First-principles data

We ran PBEsol on r²SCAN geometries on Bi interstitial in hydrogenated amorphous silicon nitride (a-SiN:H, 20 at.% H) (Fermi level at mid-gap) (remark: not checked against measurements; the glass is a bond-switching model; no lower charge was tried; the guest binds to a flaw of the glass in some cells; this method may prefer other sites) and found that its most stable charge state is -1 e.
When sodium interstitial at the 90-degree C-core basal-plane Shockley partial in silicon carbide (space group P63mc, #186) (4H polytype, Burgers vector 1/3⟨1-100⟩, line along ⟨11-20⟩, glide plane (0001), core structure: glide set, with the single-period reconstruction, one defect per 12.3 Å of line) is calculated with HSE06 on r²SCAN geometries (remark: not checked against measurements), the thermodynamically stable defect charge state at the core, midgap Fermi level is 1 e, the most stable charge state in the bulk with the Fermi level at mid-gap is 1 e, the core-site defect level (+1/0) above bulk Ev is 2.07 eV and the core-site defect level (0/-1) above bulk Ev is 2.23 eV.
We ran PBEsol on r²SCAN geometries on an extra Ag atom in organosilicate low-k glass (SiCOH) with one methyl group bonded to each Si (Fermi level at mid-gap) (remark: not checked against measurements; the glass is a bond-switching model) and found that its most stable charge state is 1 e.
When In substituting for P at the P core of a 90° Shockley partial in indium phosphide (space group F-43m, #216) (Burgers vector 1/6⟨112⟩, line along ⟨110⟩, glide plane (111), core structure: glide set, with the double-period reconstruction, one defect per 16.7 Å of line) is calculated with HSE06 on r²SCAN geometries (remark: not checked against measurements), the thermodynamically stable defect charge state at the core, midgap Fermi level is 0.00 e, the most stable charge state in the bulk with the Fermi level at mid-gap is 1 e, the core-site defect level (0/-1) above bulk Ev is 0.99 eV, the core-site defect level (-1/-2) above bulk Ev is 1.11 eV, the charge transition level ε(+2/+1) in the bulk, relative to the VBM is 0.18 eV and the charge transition level ε(+1/0) in the bulk, relative to the VBM is 0.73 eV.
When interstitially incorporated Mo in amorphous TeO2 (Fermi level at mid-gap) is calculated with PBEsol on r²SCAN geometries (remark: not checked against measurements; a learned potential made the glass; no lower charge was tried), the most stable charge state is 0.00 e.
When interstitially incorporated Ge in amorphous ZrO2 (Fermi level at mid-gap) is calculated with DD-PBE0 on r²SCAN geometries (remark: not checked against measurements; a learned potential made the glass), the most stable charge state is 4 e.
We ran HSE06 on r²SCAN geometries on interstitial Be at the As core of the 90° Shockley partial in BAs (space group F-43m) (Burgers vector 1/6⟨112⟩, line along ⟨110⟩, glide plane (111), core structure: glide set, with the double-period reconstruction, one defect per 13.5 Å of line) (remark: not checked against measurements) and found that its lowest-formation-energy charge state in the dislocation core, EF − EV = 46% of Eg is -2 e, its thermodynamically stable defect charge state in bulk, EF at 46% of the band gap above the VBM is 2 e, its charge transition level ε(+2/+1) in the bulk, relative to the VBM is 1.26 eV and its charge transition level ε(+1/0) in the bulk, relative to the VBM is 1.63 eV.
When As interstitial at the 30° Shockley partial dislocation in silicon (space group Fd-3m, #227) (Burgers vector 1/6⟨112⟩, line along ⟨110⟩, glide plane (111), core structure: glide set, with its core atoms paired along the line, one defect per 15.4 Å of line) is calculated with HSE06 on r²SCAN geometries (remark: not checked against measurements), the thermodynamically stable defect charge state at the core, midgap Fermi level is 0.00 e, the most stable charge state in the bulk with the Fermi level at mid-gap is 0.00 e, the core-site defect level (0/-1) above bulk Ev is 0.70 eV, the charge transition level ε(+3/0) in the bulk, relative to the VBM is 0.36 eV and the charge transition level ε(0/-1) in the bulk, relative to the VBM is 0.81 eV.
When interstitially incorporated Pd in amorphous Si3N4 (Fermi level at mid-gap) is calculated with HSE06 on r²SCAN geometries (remark: not checked against measurements; a learned potential made the glass; the guest binds to a flaw of the glass in some cells), the most stable charge state is 0.00 e.
When interstitially incorporated Pt in amorphous Al2O3 (Fermi level at mid-gap) is calculated with PBEsol on r²SCAN geometries (remark: not checked against measurements; a learned potential made the glass), the most stable charge state is 0.00 e.
When interstitially incorporated Co in amorphous Na2Si2O5 (Fermi level at mid-gap) is calculated with DD-PBE0 on r²SCAN geometries (remark: not checked against measurements; a learned potential made the glass), the most stable charge state is 2 e.
When interstitially incorporated Y in amorphous TiO2 (Fermi level at mid-gap) is calculated with DD-PBE0 on r²SCAN geometries (remark: not checked against measurements; a learned potential made the glass), the most stable charge state is 3 e.
When an extra Y atom in amorphous AlN (Fermi level at mid-gap) is calculated with PBEsol on r²SCAN geometries (remark: not checked against measurements; a learned potential made the glass), the most stable charge state is 1 e.
We ran DD-PBE0 on r²SCAN geometries on interstitially incorporated Co in amorphous HfAl2O5 (Fermi level at mid-gap) (remark: not checked against measurements; a learned potential made the glass) and found that its most stable charge state is 2 e.
We ran HSE06 on r²SCAN geometries on interstitially incorporated Mo in amorphous ZrSiO4 (Fermi level at mid-gap) (remark: not checked against measurements; a learned potential made the glass; a higher charge may be more stable) and found that its most stable charge state is 3 e.
When interstitial Zn at the Ga core of the Lomer edge dislocation in GaP (space group F-43m) (Burgers vector 1/2⟨110⟩, line along ⟨110⟩, glide plane (001), core structure: 5/7 ring, one defect per 15.4 Å of line) is calculated with HSE06 on r²SCAN geometries (remark: not checked against measurements; the crystal between the cell's cores is strongly sheared), the thermodynamically stable defect charge state at the core, midgap Fermi level is 0.00 e, the most stable charge state in the bulk with the Fermi level at mid-gap is 2 e, the core-site defect level (+2/0) above bulk Ev is 1.06 eV and the charge transition level ε(+2/0) in the bulk, relative to the VBM is 1.26 eV.
When interstitially incorporated Mo in amorphous GeS2 (Fermi level at mid-gap) is calculated with r²SCAN (remark: not checked against measurements; a learned potential made the glass; no lower charge was tried; the guest binds to a flaw of the glass in some cells), the most stable charge state is 0.00 e.
When P substituting for As at the As core of a 30° Shockley partial in gallium arsenide (space group F-43m, #216) (Burgers vector 1/6⟨112⟩, line along ⟨110⟩, glide plane (111), core structure: glide set, with its core atoms paired along the line, one defect per 16.0 Å of line) is calculated with HSE06 on r²SCAN geometries (remark: not checked against measurements), the thermodynamically stable defect charge state at the core, midgap Fermi level is 0.00 e and the most stable charge state in the bulk with the Fermi level at mid-gap is 0.00 e.
We ran r²SCAN+rVV10 on r²SCAN geometries on an extra Ge atom in organosilicate glass (SiCOH) with one methyl group to each Si (Fermi level at mid-gap) (remark: not checked against measurements; the glass is a bond-switching model; no lower charge was tried) and found that its most stable charge state is 0.00 e.
We ran HSE06 on r²SCAN geometries on Ge on Sb's site at the Ga core of the 30° Shockley partial in GaSb (space group F-43m) (Burgers vector 1/6⟨112⟩, line along ⟨110⟩, glide plane (111), core structure: glide set, with its core atoms paired along the line, one defect per 17.3 Å of line) (remark: not checked against measurements; an electronic state is unsure) and found that its thermodynamically stable defect charge state at the core, midgap Fermi level is -1 e and its most stable charge state in the bulk with the Fermi level at mid-gap is -1 e.
We ran r²SCAN on interstitially incorporated Li in amorphous TiSi2O6 (Fermi level at mid-gap) (remark: not checked against measurements; a learned potential made the glass) and found that its most stable charge state is 1 e.
We ran r²SCAN+rVV10 on r²SCAN geometries on interstitially incorporated Ca in amorphous Si2N2O (Fermi level at mid-gap) (remark: not checked against measurements; a learned potential made the glass; no lower charge was tried; the guest binds to a flaw of the glass in some cells) and found that its most stable charge state is 0.00 e.
We ran r²SCAN+rVV10 on r²SCAN geometries on an interstitial La atom in porous organosilicate glass (SiCOH) with two methyls per three Si atoms (Fermi level at mid-gap) (remark: not checked against measurements; the glass is a bond-switching model; a higher charge may be more stable) and found that its most stable charge state is 1 e.
When a single interstitial Ca atom in a-SiOCN:H with 11% H (Fermi level at mid-gap) is calculated with r²SCAN (remark: not checked against measurements; the glass is a bond-switching model; no lower charge was tried), the most stable charge state is 0.00 e.